Simulation summary

Within DFT-r2SCAN, Mg₃Pd₂Pt (#164) is found to have a permittivity at 633 nm (ε1) of -11 and a permittivity at 633 nm (ε2) of 11.

Within DFT-r2SCAN, V2SiC (P63/mmc) is found to have a permittivity at 633 nm (ε1) of 0.93 and a permittivity at 633 nm (ε2) of 19.

EuPdTl₂ (#63) was studied in DFT-r2SCAN, where its permittivity at 633 nm (ε1) equals -2.7 and its permittivity at 633 nm (ε2) equals 18.

AuSn (P21/m) was studied in DFT-r2SCAN, where its permittivity at 633 nm (ε1) equals -27 and its permittivity at 633 nm (ε2) equals 20.

Nb₂Ru₅Ir (#55) was studied in DFT-r2SCAN, where its permittivity at 633 nm (ε1) equals 3.0 and its permittivity at 633 nm (ε2) equals 30.

Within DFT-r2SCAN, MoFe4Pt (F-43m) is found to have a permittivity at 633 nm (ε1) of 2.8 and a permittivity at 633 nm (ε2) of 30.

Within DFT-r2SCAN, PdAu₆Zn₅ (#65) is found to have a permittivity at 633 nm (ε1) of -12 and a permittivity at 633 nm (ε2) of 9.1.

Ba₃Y₃ScSe₈ (#166) was studied in r2SCAN+rVV10, where its permittivity at 633 nm (ε1) equals 3.8 and its permittivity at 633 nm (ε2) equals 0.66.